Calculated properties

1. pristine C54 TiSi2(001), Co atom (bonded to 5 C, and to Si of the surface; one of 2 alike) of intact adsorbed dicobalt hexacarbonyl tert-butylacetylene, coverage 0.64 per nm²: r²SCAN ΔSCF on r²SCAN+rVV10 geometries (remark: its lab check passed, but had no case like this; the thin slab distorts; the surface is metastable, as it has a lower form; partly dissociated, with a bond stretched by over 18%; its calibration, in a metal, may not carry over; less sure for a transition metal in a compound) Co 2p3/2 core-level binding energy (CLBE, Fermi-level reference, aligned to one measured peak) 779.25 eV
2. adsorbate-free CoSi2(111) cut to expose an intact Si-Co-Si sandwich layer, surface Co atom (bonded to 7 Si, and to Cl of the adsorbate; 0.5 Å below the adsorbate-free surface's top heavy atom; one of 2 alike) beside reacted SnCl4 (split into Cl2Sn (on Co and Si) and 2 × Cl (on Co and Si)), coverage 0.91 per nm²: PBEsol ΔSCF on r²SCAN+rVV10 geometries (remark: its lab check passed, but had no case like this; its calibration, in a metal, may not carry over; other products may be lower) Co 2p3/2 core-level binding energy (CLBE, Fermi-level reference, aligned to one measured peak) 778.39 eV
3. bare Co(0001), surface Co atom (bonded to 9 Co, and to 2 C and Mo of the adsorbate; 0.3 Å above the adsorbate-free surface's top heavy atom) beside intact adsorbed Mo(C6H6)2, coverage 1.19 per nm²: r²SCAN ΔSCF on r²SCAN+rVV10 geometries (remark: its lab check passed, but had no case like this; partly dissociated, with a bond stretched by over 18%; its calibration, in a metal, may not carry over; about the mean of a spin-split line) Co 2p3/2 core-level binding energy (CLBE, Fermi-level reference, aligned to one measured peak) 778.32 eV
4. bare W(110) surface, Co atom (in C5H5Co; bonded to 5 C, and to 4 W of the surface) of the adsorbed product of the step CoCp2 → Co(C5H5)* + C5H5*, coverage 0.88 per nm²: r²SCAN ΔSCF on r²SCAN+rVV10 geometries (remark: its lab check passed, but had no case like this; its calibration, in a metal, may not carry over; the product may have lower forms; less sure for a transition metal in a compound) Co 2p3/2 core-level binding energy (CLBE, Fermi-level reference, aligned to one measured peak) 778.67 eV